Calculated properties

Calculations on Ga on Hf's site next to a vacancy of O in HfZrO4 (Pc) (on the O site with 2 Hf + 1 Zr neighbours at a mean 2.11 Å, net spin 1 μB at charge +2 and 0 μB at charge +1) with DFT-r2SCAN (remark: one charge would lose its carrier to a band; the host itself traps this carrier about as well; this method missed its lab check) yield a transition level above valence band (+2/+1) of -0.15 eV and a transition level below conduction band (+2/+1) of 4.62 eV. Calculations on a Ga atom (bonded to 4 O; 3.74 Å from the defect) at an O vacancy (charge 0; the missing O was bonded to 3 In and 1 Zn; nearest metals In at 1.9 Å, Zn at 1.9 Å, In at 2.1 Å, In at 3.2 Å and Zn at 3.5 Å) in amorphous In-Ga-Zn-O (In:Ga:Zn = 3:2:1) with LAK on r2SCAN geometries (remark: such values missed their lab check; a learned potential made the glass; it may ionize in a larger cell) yield a quadrupole coupling C_Q of ⁷¹Ga of 16.0 MHz. Calculations on vacant N site near the boundary between Al2SiO5 and GaN(0001) (0.8 Å into the GaN from interface 2, the N face, (000-1), of GaN against Al2SiO5, at a site bonded to 3 Ga + 1 Si) with DFT-HSE06 (remark: one site in one model; includes a wider rearrangement of the stack; this method missed its lab check) yield an effective correlation energy U (charge +2) of -0.10 eV, an effective correlation energy U (charge +1) of 2.78 eV, an effective correlation energy U (charge 0) of -0.15 eV and an effective correlation energy U (charge -1) of 0.88 eV. With DFT-HSE06, we obtain for Tc_C in cubic diamond (C) (charge +1, spin 1, about Td symmetry, nucleus: C with 4 C at 1.52 to 1.54 Å, 5.06 Å from the atom with the most spin, mean of 12 alike) an isotropic ¹³C hyperfine coupling a of 0.66 MHz, an axial ¹³C hyperfine coupling b (A∥ = a + 2b) of 0.17 MHz and a net spin on the atom (in its Voronoi cell) of 0.001 electrons. Calculations on a Zn atom (bonded to 4 O; 3.69 Å from the defect) at interstitial H (charge +1; as a hydroxyl; nearest metals Zn at 2.4 Å, Zn at 2.5 Å, Zn at 2.6 Å, Zn at 2.6 Å and Ga at 2.8 Å) in amorphous Ga-Zn oxide (Ga:Zn = 1:5) with LAK on r2SCAN geometries (remark: such values missed their lab check; a learned potential made the glass) yield a quadrupole coupling C_Q of ⁶⁷Zn of 17.1 MHz. Calculations on hydrogen interstitial near the interface between orthorhombic Hf0.5Zr0.5O2(100) and amorphous SiO2 (6.2 Å into the orthorhombic Hf0.5Zr0.5O2 from interface 2, bonded to 1 O at charge +1, bonded to 1 Hf + 1 Zr at charge -1) with DFT-HSE06 (remark: one site in one model; the H stays a proton, with its electrons on the stack's own atoms; this method missed its lab check) yield an isotropic Zr-91 hyperfine coupling of the atom with the most spin (charge state 0) of 43.0 MHz. Calculations on polar Pca2₁ HfO2 containing Al on 12.5% of cation sites together with compensating O-site vacancies on 3.12% of O sites ((001) film at 0% biaxial strain, one quasi-random Hf28Al4O62 cell, uniform polarization reversal through the tetragonal structure) with DFT-PBEsol (remark: not checked against measurements; a more distorted form of the stress-free polar phase is lower; the tetragonal structure is distorted) yield an energy of the reversed state relative to the start, with the dopants left in place of 9.6 meV per formula unit and a spontaneous polarization (half the charge switched along c) of 34.5 μC/cm². With TASK on r2SCAN geometries, we obtain for Cd-doped BAs (F-43m, 6.25% of B sites substituted, 2.3×10²¹ cm⁻³) (periodic array of neutral dopants, at the undoped r2SCAN lattice, no spin-orbit coupling) (remark: not checked against measurements) a Fermi level below the valence band edge (undoped host with as many holes in jellium) of 0.667 eV. Calculations on 5L WS2 (AbA BaB AcA CbC BcB) (sites lettered from the bottom, anions in capitals) with rev-vdW-DF2 (remark: not checked against measurements; this method probably binds layers somewhat too strongly) yield an interlayer binding energy (per interface) of 22.71 meV/Å². Calculations on thermal ALD Co from Co(C5H5)2 and H2O on Co(0001) substrates (doses: 10 Pa for 2 s then 100 Pa for 10 s, with 5 s purges) with a mean-field microkinetic model on optB88-vdW//rev-vdW-DF2 (worse than guessing on published processes) (remark: this model missed its lab check; the model has no sink for the precursor's carbon, so any that stays limits growth) yield a lowest temperature of the ALD window (scanned from 50 to 400 °C) of 325 °C. Calculations on an O atom (neighbours Zn at 1.97 Å (which has 4 O), In at 2.10 Å (6 O), In at 2.11 Å (6 O), In at 2.39 Å (6 O)) in amorphous In-Ga-Zn-O (In:Ga:Zn = 4:1:1) (defect-free, quenched sample 7, rearranged to a lower form, 1 eV broadening, energy scale calibrated to ZnO's measured peak) with LAK with a full core hole on r2SCAN geometries (remark: such values missed their lab check; a learned potential made the glass) yield an onset of the O K-edge absorption (where the cross-section reaches 0.25 Mb) of 531.38 eV, a centroid of the O K-edge absorption (over 528 to 548 eV) of 538.61 eV, a peak energy of the O K-edge absorption (1st of 2 peaks) of 532.5 eV and a peak energy of the O K-edge absorption (2nd of 2 peaks) of 540.0 eV. Calculations on the gas-phase oxidative addition NbCp(CO)3 + CH4 → NbH(CH3)Cp(CO)3 with PBE0-D3(BJ)//ωB97X-D3(BJ) (remark: the same calculation in ωB97M-V missed its lab check on activation energies; part of the path wasn't followed, so the barrier may be higher) yield an activation enthalpy at 298 K (from separated reactants, singlet path) of 50.7 kJ/mol. Calculations on the reaction O-Sb(NMe2)2* + H2O → O-Sb(NMe2)(OH)* + HNMe2 (co-reactant's ligand exchange; following O-H* + Sb(NMe2)3 → O-Sb(NMe2)2* + HNMe2; the grafted Sb is bonded to one O of the surface) on hydroxylated α-cristobalite SiO2(101) with 4.9 single silanols per nm² (1.63 nm² cell) with r2SCAN+rVV10 (remark: this method missed its lab check on barriers; a higher saddle may lie on the way; other bonds change too; the saddle covers only a later part of the step; the saddle covers only part of the step) yield a reverse barrier (from the adsorbed products) of 0.37 eV. Calculations on the aqueous cleavage of the Si-N bond of Si(NH2)2F-NHSiH3 (a cluster model of silicon nitride) by H3PO4 (6 further explicit waters, etchant at 1 mol/L, associative path) with r2SCAN-D4/SMD//B3LYP-D4 (remark: this method missed its lab check) yield a Gibbs energy of the third intermediate relative to the separated reactants (adduct, 25 °C) of -48.1 kJ/mol, a Gibbs energy of the fourth transition state relative to the separated reactants (H transfer, 25 °C) of -57.0 kJ/mol, a Gibbs energy of the fourth intermediate relative to the separated reactants (adduct, 25 °C) of -68.8 kJ/mol, a Gibbs energy of the fifth intermediate relative to the separated reactants (adduct, 25 °C) of -96.6 kJ/mol, a Gibbs energy of the sixth transition state relative to the separated reactants (Si-N breaks, 25 °C) of -66.9 kJ/mol and a Gibbs energy of the product complex relative to the separated reactants (25 °C) of -91.3 kJ/mol. Calculations on aq. Cl2 oxidation of Ga(OH)2(H2O)-AsH2 (Ga-As bond, GaAs cluster model) (3 further explicit waters, etchant at 1 mol/L, multistep oxidation) with ωB97M-V/C-PCM//B3LYP-D4 (remark: this method missed its lab check; rough, as its top isn't a saddle; the metal has fewer neighbors than in many solids, so may react far more easily than its film; the metal may hold too few waters; ωB97M-V's barriers on metals are below measured ones) yield a Gibbs energy barrier at 25 °C (largest rise from the reactants or any minimum reached first) of 10.9 kJ/mol and a log10 of the Eyring rate per bond in s⁻¹ (25 °C, 1 mol/L of etchant) of 10.9. With transition-state theory with Eckart tunneling on ωB97M-V//ωB97X-D3(BJ), we obtain for the gas-phase protolysis Ru(CH2CHCH2)2(cod) + HI → Ru(CH2CHCH2)(cod)I + CH3CHCH2 (cod: 1,5-cyclooctadiene) (remark: this method missed its lab check on rates) a log10 of the rate constant in cm³ molecule⁻¹ s⁻¹ (100 °C, high-pressure limit) of -19.4, a log10 of the rate constant in cm³ molecule⁻¹ s⁻¹ (200 °C, high-pressure limit) of -18.2, a log10 of the rate constant in cm³ molecule⁻¹ s⁻¹ (300 °C, high-pressure limit) of -17.4 and a log10 of the rate constant in cm³ molecule⁻¹ s⁻¹ (400 °C, high-pressure limit) of -16.9.